{"compound": "amorphous HfO2 with 6.7 OH/nm²", "system": "reaction O-H* + Hf(NEtMe)4 → O-Hf(NEtMe)3* + HNEtMe (Hf(NEtMe)4 = tetrakis(ethylmethylamido)hafnium) at a full inhibitor layer of bis(dimethylamino)dimethylsilane (bound by SiMe2(NMe2)2 + H* → SiC4H12N* + C2H7N; 1.7 per nm²), surface cell area 1.19 nm², p = 10 Pa", "method": "transition-state theory on ωB97M-V//r2SCAN+rVV10", "remark": "not checked against measurements; a surface atom is drawn up, over an unknown barrier; an unconfirmed saddle; one patch of a glass that a learned potential made; with estimated vibrations", "log10 of the net rate per site in s⁻¹ at 150 °C, for this reaction in the absence of competing ones": -13.3, "log10 of the net rate per site in s⁻¹ at 250 °C, for this reaction in the absence of competing ones": -11.8, "log10 of the net rate per site in s⁻¹ at 350 °C, for this reaction in the absence of competing ones": -10.8}